{"compound": "Gd1 Rb1 S2", "space_group": "#166", "method": "DFT-PBE", "largest atomic moment [μB]": 6.89, "magnetisation [T]": 0.00, "lead of parallel spins over the best other order [meV per magnetic atom]": -4}
{"compound": "CdZnS2", "space_group": "I-42d", "method": "r2SCANh", "calculated least direct gap [eV]": 2.61, "density [g/cm³]": 4.52, "energy above competing phases [meV/atom]": 8}
{"compound": "Au1 Ba1 Se3 Sm1", "space_group": "#63", "method": "DFT-PBE", "remark": "4f levels left out", "calculated band gap [eV]": 1.2}
{"compound": "Cs2 Hg3 S4", "space_group": "#72", "method": "r2SCAN+rVV10", "formation energy [eV per atom]": -0.8}
{"compound": "Ca3 Co5 O10", "space_group": "#1", "method": "r2SCAN+U", "formation energy [eV per atom]": -1.9}
{"compound": "B1 Ba3 O6 V1", "space_group": "#147", "method": "r2SCAN+U", "density [g/cm³]": 4.82, "energy above competing phases [meV/atom]": 44}
{"compound": "Gd2 O3", "space_group": "#70", "lab value": "Gd2 O3 (Ia-3): density = 7.4 g/cm³ (approximate)", "method": "DFT-PBE", "density [g/cm³]": 6.87, "energy above competing phases [meV/atom]": 186, "cohesive energy [eV/atom]": 6.62}
{"compound": "KTP-type KGeO(PO₄)", "method": "HSEsol", "formation energy [eV per atom]": -2.2}
{"compound": "NaAgBiO3", "space_group": "Pnn2", "method": "DD-r2SCANH with spin-orbit coupling", "excess of the least direct gap over the band gap by DD-r2SCANH [eV]": 0.00}
{"compound": "NaZrSb", "space_group": "P4/nmm", "method": "DFT-r2SCAN", "magnetic moment [μB per atom]": 0.1}
{"compound": "Ti2VS4", "space_group": "C2/m", "method": "r2SCAN+D4", "magnetic moment [μB per atom]": 0.0}
{"compound": "Cu3 O6 Y2", "space_group": "#12", "method": "DFT-r2SCAN", "largest atomic moment [μB]": 0.65, "magnetisation [T]": 0.00, "lead of parallel spins over the best other order [meV per magnetic atom]": -11.3}
{"compound": "Hf1 S4 Zr1", "space_group": "#74", "method": "DFT-HSE06", "calculated band gap [eV]": 1.2}
{"compound": "Ir1 Ti3", "space_group": "#66", "system": "NM calculation", "method": "DFT-PBE", "density [g/cm³]": 8.83, "cohesive energy [eV/atom]": 6.37, "states at Fermi level [per eV per atom]": 1.37}
{"compound": "Co1 Cs3 Fe1 O5", "space_group": "#36", "method": "r2SCAN+U", "volume [Å³ per atom]": 21}
{"compound": "Ge1 Ti1 Zr1", "space_group": "#129", "method": "DFT-r2SCAN", "volume [Å³ per atom]": 18}
{"compound": "K3 N4 Na1 O12", "space_group": "#146", "method": "r2SCANh", "calculated band gap [eV]": 3.6}
{"compound": "Cr2B2O5", "space_group": "P-1", "method": "r2SCAN+U+rVV10", "magnetic moment [μB per atom]": 0.0}
{"compound": "Os1 Ru1 Te4", "space_group": "#14", "method": "DFT-r2SCAN", "formation energy [eV per atom]": -0.3}
{"compound": "full-Heusler Ni₂MnSb", "method": "DFT-PBEsol", "density [g/cm³]": 9.20, "states at Fermi level [per eV per atom]": 0.54}
{"compound": "Cu1 Lu1 Se2", "space_group": "#156", "method": "r2SCAN+rVV10", "volume [Å³ per atom]": 22}
{"compound": "Hg2Au4SeS3", "space_group": "P21", "method": "r2SCAN+rVV10", "density [g/cm³]": 9.90, "cohesive energy [eV/atom]": 2.99}
{"compound": "O13 Th5 Y2", "space_group": "#1", "system": "compare: mixture", "method": "LDA against the same mixture", "energy in LDA above the mixture of its competing phases [meV per atom]": 67}
{"compound": "Cs1 Se4 V2", "space_group": "#2", "method": "DFT-PBE", "formation energy [eV per atom]": -0.9}